DFT results

[HISS] monoclinic HfO2, interstitial hydrogen adjacent to interstitial fluorine, spin magnetic moments of 1 and 0 μB in charge states -1 and -2, respectively, metastable in charge state -1 (remark: one charge is never the lowest (negative U); the pair isn't bound at some charges; the host also self-traps holes; such values missed their lab check): vertical transition energy for radiative hole capture, initial charge state -2 = 1.53 eV, vertical optical transition energy for hole ionization at q = -1 = 5.62 eV